Calculated properties

Within DFT-r2SCAN, tetragonal Ni<sub>3</sub>CuBe<sub>2</sub>Si<sub>2</sub> [P-4m2] is found to have an elastic shear modulus of 72 GPa and a Young's modulus (Y) of 194 GPa.

orthorhombic CrSCl [Pmmn] was studied in DFT-PBE, where its mean atomic volume equals 23.6 A^3/atom.